Computed values

Calculations on Cd$_2$Zn$_3$STe$_4$ in R3m, No. 160 with GGA-PBEsol (remark: without LO-TO splitting) yield a top optical phonon of 303 cm⁻¹.
With GGA-PBEsol, we obtain for Ca$_5$NbO$_6$ in C2/m, No. 12 (under uniaxial strain of +2.4% in the [100] direction) (remark: without LO-TO splitting) a top optical phonon of 428 cm⁻¹.
Calculations on NbPt2 in I4/mmm with GGA-PBEsol (remark: without LO-TO splitting) yield a top optical phonon of 177 cm⁻¹.
Calculations on NaAuI$_2$ in P6$_3$/mmc, No. 194 with PET-OMAD-S (machine-learned potential) (remark: without LO-TO splitting) yield a top optical phonon of 214 cm⁻¹.
With r²SCAN, we obtain for CsRbLi$_4$BiSb in Pmm2, No. 25 (at a pressure of 4 GPa) (remark: without LO-TO splitting) a top optical phonon of 439 cm⁻¹.
Calculations on BaCaNi in P2$_1$/m, No. 11 (under uniaxial strain of -1% in the [100] direction) with r²SCAN (remark: without LO-TO splitting) yield a top optical phonon of 180 cm⁻¹.
Calculations on TiNiB$_4$ in Cmmm, No. 65 with GGA-PBEsol (remark: without LO-TO splitting) yield a top optical phonon of 1074 cm⁻¹.
With r2SCAN+rVV10, we obtain for ordered WS$_{0.25}$Te$_{1.75}$ in P3m1, No. 156 (remark: without LO-TO splitting) a top optical phonon of 372 cm⁻¹.